DFT results

amorphous Nb2O5, reaction Nb-O + H2S → Nb-SH + H-O of one molecule with one Nb-O bond, at one 3.39 Å bond picked for a low transition state, with the attacked Nb bonded to 5 O, and the leaving O to 2 Nb at angles of 113° and 134° to the bond, before the molecule comes by r²SCAN+rVV10 (remark: a learned potential made the glass) -> QTAIM charge of the attacked Nb center 2.77 e, q_Bader(leaving O) -1.08 e